Simulation summary

Q: What does r²SCAN give for the Y₄Ni₃Al₁₆ (001) surface in #123 (NM calculation)?
A: The surface energy is 1.13 J/m2.

Task: estimate the r²SCAN result for the cubic BaZrO₃ (110) surface in #221.
Answer: surface energy 1.35 J/m2